With r2SCAN meta-GGA, we obtain for trigonal C4MoSiTi2 in P3m1, trigonal (remark: without LO-TO splitting) a highest phonon wavenumber at q = 0 (without LO–TO splitting) of 769 cm-1.
Calculations on tetragonal AlCo2Ge5Ni4 in I4/mmm, tetragonal with GGA-PBEsol yield a wavenumber of the lowest-lying optical phonon at the Brillouin zone centre (negative if imaginary) of 60.03 cm-1.
With CHGNet 0.3.0 (machine-learned potential), we obtain for cubic FNa3Te in Pm-3m, cubic a mean atomic volume of 20.5 Å^3/atom.
With DFT-LDA, we obtain for ZrMoC2 in P63/mmc a density of states within about 0.2 eV of the Fermi energy of 0.038 states/eV per atom.
With HSE06+D3(BJ), we obtain for monoclinic Pd2PtS5Te in Cm, monoclinic a mean atomic volume of 18.2 Å^3/atom.
Calculations on Ca2ZrTiN4 in P2/m (at 4 GPa) with mTASK yield a theoretical VBM–CBM gap of 0.97 eV.
Calculations on Al5N2P2As in R3m (-2% uniaxial strain along [1-100]) with r2SCAN meta-GGA yield an average Poisson strain of 0.543 %.
Calculations on triclinic Al4Br4S2SeTe in P1, triclinic with MACE-MPA-0+D3(BJ) (machine-learned potential) yield an incompressibility of 15 GPa.
Measurements on CaNO2Ta (perovskite, Pnma) find a band gap of 2.4 eV. With r2SCAN meta-GGA, we obtain for tetragonal CaNO2Ta in P4mm, tetragonal (remark: doubtful: two programs disagree under PBEsol) a theoretical Eg^dir of 2.597 eV.
Calculations on tetragonal Ba2O6ScTa in P4/mmm, tetragonal with r2SCAN+D3(BJ)-ATM yield an E_f of -3.52 eV per atom.
Calculations on trigonal Si2Te3 in P-31m, trigonal with r2SCAN meta-GGA yield a density of states within about 0.4 eV of the Fermi energy of 0.294 states/eV per atom.
Calculations on tetragonal HgLiRbSe2 in I-4m2, tetragonal with PET-OMAD-S (machine-learned potential) yield a polycrystalline shear modulus in the Voigt-Reuss-Hill approximation of 12.25 GPa, an E_VRH of 31.38 GPa, a C11 of 54.04 GPa, a C12 of 8.97 GPa, a C13 of 14.08 GPa and a C33 of 34.94 GPa.